Se migration along the Si⁰-Si²⁺-O path at the Si(001)/SiO2 interface under -6.0% strain (model B, entry 21, Si-Si bond length 2.35 Å, Si-O-Si bond angle 142°) was studied in PET-MAD (a learned potential), where its energy difference for the hop (final minus initial) equals 2.35 eV and its migration barrier equals 2.81 eV. Within r²SCAN (VASP, on a learned potential's structure), Si hopping along Si⁰-Si²⁺-O at a Si(001)/SiO2 interface, model A (entry 47: Si-Si 2.36 Å, Si-O-Si 147°) is found to have an energy difference for the hop (final minus initial) of -1.58 eV and a migration barrier of 0.615 eV. the interfacial B hop in Si(001)/SiO2 (model B, O-Si⁴⁺-O route around site 10, ∠Si-O-Si 137°/121°) was studied in PET-MAD (a learned potential), where its energy difference for the hop (final minus initial) equals 0.726 eV and its migration barrier equals 2.30 eV. Within PET-MAD (a learned potential), Sn hopping along Si⁴⁺-O-Si⁴⁺ in amorphous SiO2, model A (across 5: Si-O-Si 125°) is found to have an energy difference for the hop (final minus initial) of 0.224 eV and a migration barrier of 0.595 eV. Within PET-MAD (a learned potential), O migration along the Si⁰–Si²⁺–O path at the Si(001)/SiO2 interface under +6.0% strain (model B, entry 30, Si–Si bond length 2.37 Å, Si–O–Si bond angle 143°) is found to have an energy difference for the hop (final minus initial) of 5.31 eV and a migration barrier of 5.32 eV. Pt migration in the +1 charge state along Si⁴⁺-O-Si⁴⁺ in amorphous SiO2 (model A, across site 5, Si-O-Si angle 125°) was studied in PET-MAD (a learned potential), where its energy difference for the hop (final minus initial) equals 0.472 eV and its migration barrier equals 1.52 eV. Al hop via O–Si⁴⁺–O in a-SiO2 (model A, site 79, θ(Si–O–Si) = 137°, 138°, strain ε = +2.0%) was studied in r²SCAN (VASP, on a learned potential's structure), where its energy difference for the hop (final minus initial) equals 0.180 eV and its migration barrier equals 1.64 eV. Within PET-MAD (a learned potential), Pd migration along Si⁴⁺-O-Si⁴⁺ in amorphous SiO2 (model A, across site 5, Si-O-Si angle 125°) is found to have an energy difference for the hop (final minus initial) of 0.484 eV and a migration barrier of 0.484 eV. Within r²SCAN (CP2K, on a learned potential's structure, repeats: 2x1x1), Li hopping along O-Si⁴⁺-N(for O) in amorphous SiO2, model E (around 20: Si-O-Si 120° and 127°) is found to have an energy difference for the hop (final minus initial) of -0.538 eV and a migration barrier of 1.49 eV. the C jump between two O neighbors of Si⁴⁺ in Si(001)/SiO2 interface model A (site 28, Si-O-Si bond angles of 148° and 148°) was studied in HSE06 (CP2K, on a learned potential's structure), where its energy difference for the hop (final minus initial) equals -0.809 eV and its migration barrier equals 2.06 eV. P hopping along O-Si⁴⁺-O in amorphous SiO2 with an oxygen vacancy (around 113: Si-O-Si 148° and 147°) was studied in r²SCAN (VASP, relaxed), where its energy difference for the hop (final minus initial) equals -0.538 eV and its migration barrier equals 0.876 eV. Within PET-MAD (a learned potential), tellurium hopping along the O-Si⁴⁺-O unit at site 21, with Si-O-Si bond angles of 150° and 141°, at the -1.5%-strained SiO2/Si(001) interface (model B, net charge +1) is found to have an energy difference for the hop (final minus initial) of -1.03 eV and a migration barrier of 0.115 eV. N hopping along O-Si⁴⁺-S(for O) in amorphous SiO2, model A (around 79: Si-O-Si 137° and 138°) at -3.0% strain was studied in PET-MAD (a learned potential), where its energy difference for the hop (final minus initial) equals -1.99 eV and its migration barrier equals 1.14 eV. Within PET-MAD (a learned potential), As diffusion (q = -1) via the O–Si⁴⁺–O path around site 40 (∠Si–O–Si = 160° and 117°) in Si(110)/SiO2 interface model A is found to have an energy difference for the hop (final minus initial) of 0.540 eV and a migration barrier of 0.54 eV. a single Pb migration step along the Si⁰–C–NH linkage (C and NH occupying the Si¹⁺ and O positions, respectively) at the interface of SiO2 with (110) silicon, under an applied strain of +1.4% (structural model A, entry 46, 2.36 Å Si–Si bond, 146° Si–O–Si angle) was studied in PET-MAD (a learned potential), where its energy difference for the hop (final minus initial) equals -2.35 eV and its migration barrier equals 1.09 eV. N migration along the Si⁰-Si²⁺-O path at the Si(001)/SiO2 interface under -1.2% strain (model B, entry 21, Si-Si bond length 2.35 Å, Si-O-Si bond angle 142°) was studied in PET-MAD (a learned potential), where its energy difference for the hop (final minus initial) equals 4.02 eV and its migration barrier equals 4.64 eV.